| compound | symmetry | case | lab value | functional | remark | result |
|---|---|---|---|---|---|---|
| orthorhombic NiSi (nickel monosilicide) | Pnma | (201) face, outer planes as cut: Ni/Si/Ni/Si at depths of 0.0/0.1/0.3/0.6 Å, axes: 5.2 × 3.4 × 5.6 Å | NiSi (Pnma): work function 4.82 eV | RPBE//rev-vdW-DF2 | not checked against measurements | work function Φ 4.71 eV |
| Tm-substituted polar orthorhombic ZrO2 with Tm on 12.5% of cation sites and 3.12% of the O sites vacant to compensate it | - | zero external stress, random alloy modelled by one Zr28Tm4O62 SQS | - | hybrid DFT (HSE06) | not checked against measurements; the polar phase is strongly distorted; 4f levels left out | calculated Eg (counting any defect levels) 5.19 eV |
| 3R-molybdenum disulphide | R3m | Y_Mo | - | hybrid DFT (HSE06) | a charge may not be stable; not checked against measurements | triple acceptor level (-2/-3) above Ev 1.15 eV; triple acceptor level (-2/-3) below Ec 0.18 eV |
| TiN(001)/a-Al2O3/TiN(001) MIM structure with 5.2 added oxygen atoms per nm² | - | O atom (bonded to 3 Al at 1.75 to 1.97 Å; 5.5 Å into the amorphous Al2O3 from the electrode's outer plane) in a stack | - | PBEsol ΔSCF on r2SCAN geometries | atoms' shifts narrowly missed their lab check; one small model of the interface; the stack has a lower, rebuilt form; the shift's zero is unsure by a few tenths of an eV | O 1s binding energy shift relative to the average in amorphous Al2O3 at 3 to 5.5 Å from the metal 0.75 eV; initial-state contribution to the O 1s core-level shift relative to the mean line in the amorphous Al2O3 at 3 to 5.5 Å from the metal 0.57 eV; final-state (relaxation) component of the O 1s chemical shift referenced to the mean peak position in amorphous Al2O3 at 3 to 5.5 Å from the metal 0.18 eV |
| surface reaction AlClI2_ads → AlI2_ads + Cl_ads on Al3Sc(111), Al/Sc termination | - | - | - | r2SCAN+rVV10//rev-vdW-DF2 | the same calculation in rev-vdW-DF2 missed its lab check | activation energy from the adsorbed reactant 0.33 eV; transition-state level on the energy profile, with the gas-phase reactant as zero -2.01 eV |
| amorphous In2O3 | - | O atom (bonded to 4 In at 2.11 to 2.21 Å) (the lower in coupling of 2 such), defect-free, quenched sample 2 | - | DFT (r2SCAN) | such values missed their lab check; a learned potential made the glass; the sign means little, as η is near 1 | ¹⁷O quadrupolar coupling constant C_Q 1.28 MHz; ηQ 0.96 |
| aqueous [In(NO3)(OH)(H2O)4]⁺ ion | - | octahedral, singlet, ligand bound by 1 O; ligand, in any protonation state: nitrate | - | ωB97M-V/SMD//B3LYP-D4 with no outer waters | - | In-O(ligand) bond order (Wiberg) 0.33; WBI(In–OH) 0.61; lowest In–H2O bond order (Wiberg) 0.28; maximum In–OH₂ Wiberg bond index 0.30 |
| gas-phase oxidative addition Ru(chd)(CO)2 + SiH4 → RuH(SiH3)(chd)(CO)2 | - | chd: 1,3-cyclohexadiene | - | r2SCAN-D4//ωB97X-D3(BJ) | the same calculation in ωB97M-V missed its lab check on transition metals' reaction enthalpies; the bond is only partly broken in the product | ΔH of reaction at 298 K -104.1 kJ mol⁻¹ |
| orthorhombic ZrO2 (zirconium dioxide) | Pca21 | Ti_Zr, under the most favourable growth conditions for the dopant, Δμ_Ti = -7.83 eV and Δμ_Zr = -8.99 eV relative to the elemental phases | - | r2SCAN with HSE06 band edges | not checked against measurements | E_f(q = +2, EF = E_VBM) -1.17 eV; E_f(q = 0, EF = E_VBM) 0.59 eV; E_f(q = -1, EF = E_VBM) 4.61 eV; E_f(q = -2, EF = E_VBM) 9.45 eV; E_form (EF at midgap) 0.59 eV |
| Ru_n cluster (n = 6) on a clean wurtzite ZnO(10-10) slab | - | most stable cluster geometry obtained, surface reaction not included | - | rev-vdW-DF2 | the same calculation in r2SCAN+rVV10 missed its lab check | energy per atom relative to the bulk metal 2.17 eV; binding energy per atom relative to free atoms (positive = bound) 4.99 eV; fragmentation energy, N → 3 + 3 atoms, both fragments adsorbed 5.03 eV |
| Si(100)-(2×1) with the dangling bond of every dimer atom saturated by one H | - | S atom (in COS; bonded to C, and to Si of the surface) of reacted COS (inserted into a surface Si-Si bond), adsorbed at a surface density of 0.85 × 10¹⁴ per cm² | - | r2SCAN+rVV10 | other products may be lower | length of the S–C bond 1.82 Å; r(S_ads–Si_surf) 2.16 Å; vertical distance above the highest heavy atom of the adsorbate-free surface 1.9 Å |
| bare Co(0001) | - | bis(cyclopentadienyl)dihydridomolybdenum adsorbed, 0.84 nm² cell | - | optB88-vdW//r2SCAN+rVV10 | not checked against measurements; crowded by its periodic images; the adsorbed molecule has a nearly broken bond | adsorption energy for molecular (undissociated) adsorption, negative if favorable -2.01 eV |
| gas-phase reaction AlHI2 → AlI + HI | - | - | - | ωB97M-V//PBE0-D3(BJ) | this method missed its lab check | molar reaction enthalpy at 298 K 190.2 kJ mol⁻¹ |
| methyl-terminated amorphous SiO2 with residual OH (2.8 Si-CH3 and 1.4 OH per nm²), a model of SiOCH | - | inhibitor layer of benzotriazole (bound by benzotriazole + OH* → C6H4N3* + H2O), in-plane cell area 1.45 nm² | - | optB88-vdW//r2SCAN+rVV10 | r2SCAN+rVV10 missed its lab check on layers' densities and losses; another form might fill its gaps; one patch of a glass that a learned potential made; the full layer is unfavourable at 200 °C and 100 Pa; the slab may have a lower form; this layer may not form | reaction energy per additional molecule on increasing the coverage from 0 to 0.7 nm⁻² 0.18 eV; reaction energy per additional molecule on increasing the coverage from 0.7 to 1.4 nm⁻² 1.43 eV |
| bare W(110) surface | - | F atom (bonded to Si, and to W of the surface; F-Si 1.70 Å, F-surface W 2.22 Å) of intact adsorbed SiF4, adsorbed at a surface density of 0.88 × 10¹⁴ per cm² | - | r2SCAN on r2SCAN+rVV10 geometries | partly dissociated, with a bond stretched by over 18%; at best metastable, as a reacted form is lower | F Bader charge (ground state) -0.83 e; Bader atomic charge q(F) in the core-hole final state, hole charge counted -0.09 e; change in adsorbate Bader electron population from the ground state to the core-hole state (overestimates electron transfer) 0.48 |
| gaseous P(OH)2 | - | name: dihydroxophosphorus | - | PBE0-D3(BJ)//ωB97X-D3(BJ) | not checked against measurements; a ground state's spin is unsure | adiabatic electron affinity EA_ad (anion fragments into a weakly bound complex) 0.60 eV; VDE (fragmented anion, loosely held together) 1.97 eV |